Calculated properties

With HSE06, we obtain for a defect pair of a magnesium dopant on a titanium site and a magnesium dopant on a titanium site (MgTi–MgTi) in rutile TiO<sub>2</sub> (#136) (charge -1, spin 1/2, about C1 symmetry, nucleus: Ti with 6 O at 1.80 to 2.16 Å, 2.16 Å from the atom with the most spin) (remark: this charge is never the stable one) a ⁴⁷Ti hyperfine matrix eigenvalue with the smallest absolute value of 1.20 MHz, a principal value of A(⁴⁷Ti) with the second-largest magnitude of 1.30 MHz, a largest-magnitude principal value of the ⁴⁷Ti hyperfine tensor of 1.38 MHz and a core-polarization (CP) term of the ⁴⁷Ti contact hyperfine interaction of -0.37 MHz. With r2SCAN+rVV10, we obtain for an adatom of Si on free-standing monolayer MoSi2N4 (remark: such values missed their lab check) a (1+/0) CTL above the VBM of 0.37 eV, a donor ionization energy (1+/0) of 1.53 eV, a Fermi-level position of the +1/0 charge-state transition, with the vacuum level as zero of -5.10 eV, an acceptor ionization energy (0/1−) of 2.03 eV, a (0/1−) CTL below the CBM of -0.13 eV and a Fermi-level position of the 0/-1 charge-state transition, with the vacuum level as zero of -3.44 eV.